- an O vacancy near the interface of SiO2 on Si0.75Ge0.25(001) strained to Si, 0.9 Å into the Si0.75Ge0.25 from interface 1, total charge 0, reaction: Si-Si + HF → Si-F + H-Si: RPBE (remark: one path at one site in one model; not checked against measurements) ETS − E(site⁰) − E(HF, gas) 1.28 eV, ΔEFS vs. neutral site + HF(g) -0.74 eV
- ordinary Ga–O bond in the vicinity of the interface of amorphous HfO2 on amorphous InGa3Zn2O8, 2.2 Å into the amorphous InGa3Zn2O8 from interface 1, total charge 0, reaction: Ga-O + HF → Ga-F + H-O: r2SCAN+rVV10 (remark: one path at one site in one model; the bonds that change differ from those named; an end point may not be fully relaxed; more than one step, with one saddle converged; not checked against measurements) ETS − E(site⁰) − E(HF, gas) 0.31 eV